DFT results

When Ag1 Rh2 Zn3 [P4/mmm] is calculated with DFT-PBEsol, the density of states N(E) averaged over approximately E$_{F}$ ± 0.2 eV is 0.258 states/eV per atom, the G$_{H}$ is 64.04 GPa, the Hill-averaged Young's modulus is 169.6 GPa, the C$_{11}$ is 206.0 GPa, the C$_{12}$ is 148.8 GPa and the C$_{13}$ is 129.0 GPa. When a (101)-oriented surface of Ge1 Hf2 [I4/mcm] (6.1 Å slab) is calculated with DFT-PBEsol, the density of states N(E) averaged over approximately E$_{F}$ ± 0.2 eV is 0.949 states/eV per atom. When a (110)-oriented surface of Au1 In1 Sc1 Zn1 [F-43m] (11.7 Å slab) is calculated with MVS, the density of states N(E) averaged over approximately E$_{F}$ ± 0.2 eV is 0.382 states/eV per atom. We ran DFT-HSE06 on a (110)-oriented surface of Au1 Pd4 Sn1 [C2/m] (14.2 Å slab) and found that its density of states N(E) averaged over approximately E$_{F}$ ± 0.2 eV is 0.316 states/eV per atom. When a (10-10)-oriented surface of Rh1 Y1 Zn1 [P-62m] (18.3 Å slab) is calculated with DFT-HSE06, the density of states N(E) averaged over approximately E$_{F}$ ± 0.2 eV is 0.381 states/eV per atom. We ran DFT-PBEsol on the (110) surface of TiAgZnIn [P4mm] (4.2 Å film) and found that its density of states N(E) averaged over approximately E$_{F}$ ± 0.2 eV is 1.033 states/eV per atom. When Cs1 Cu1 F3 [P4/mbm] is calculated with PBEsol+SOC, the density of states N(E) averaged over approximately E$_{F}$ ± 0.2 eV is 0.232 states/eV per atom, the largest single-site spin moment (m$_{max}$) is 0.130 μB and the maximum on-site orbital magnetic moment (absolute value) is 0.017 μB. When TiTaSb [I4/mmm] is calculated with HISS, the density of states N(E) averaged over approximately E$_{F}$ ± 0.2 eV is 0.410 states/eV per atom.